Calculated properties

(101)-oriented alpha-cristobalite SiO2 with a silanol number of 4.9 OH/nm2 (all single silanols), reaction O-Ta(NMe2)4* + H2S → O-Ta(NMe2)3(SH)* + HNMe2 (co-reactant's ligand exchange; following O-H* + Ta(NMe2)5 → O-Ta(NMe2)4* + HNMe2; the grafted Ta is bonded to one O of the surface), cell area 1.63 nm² by r²SCAN+rVV10 (remark: charges from the smooth valence density) -> Bader charge of the reacting Ta atom at the transition state 2.63 e, Bader charge of the reacting N atom at the transition state -1.24 e, Bader charge of the reacting S atom at the transition state -0.33 e, Bader charge of the reacting H atom at the transition state 0.27 e